According to harmonic transition-state theory on rev-vdW-DF2, the reaction Ru(tmm)(CO)3* → Ru(tmm)(CO)2* + CO* on Ru(0001) precovered with 3.1 tmm per nm² (1.59 nm² cell, tmm: trimethylenemethane) (remark: this method missed its lab check on clean surfaces' barriers; getting through the layer probably has a higher barrier; may be too fast, as any rise to the separated fragments isn't counted) has a log10 of the forward rate constant in s⁻¹ at 200 °C of 0.6, a log10 of the forward rate constant in s⁻¹ at 300 °C of 2.1, a log10 of the forward rate constant in s⁻¹ at 400 °C of 3.2 and a log10(reaction probability per collision from the gas) at 300 °C, site blocking by the layer ignored of -11.2.